Formula & Space group & System & Theory & Result \\
\hline
CoAg2CuIn2 & P3m1 & - & PBEsol+DMFT & long-time d-shell moment in the paramagnet (maximum over sites) 1.264 Bohr magnetons; largest instantaneous d-electron local moment 1.683 Bohr magnetons; m*/m$_{band}$ 3.582 \\
Hf$_4$MoTi & Amm2 & pressurized to 2 GPa & PBEsol+DMFT & long-time d-shell moment in the paramagnet (maximum over sites) 0.275 Bohr magnetons; largest instantaneous d-electron local moment 1.697 Bohr magnetons; m*/m$_{band}$ 1.097 \\
BiFNiPb & P4/nmm & -0.75% axial strain in the [001] direction & WC & computed bandgap energy 0.00 eV \\
AsBiLa$_2$ & P4/mmm & pressurized to 1.5 GPa & AM05 & DOS near E$_F$ (about ±0.2 eV) 0.123 states/eV per atom \\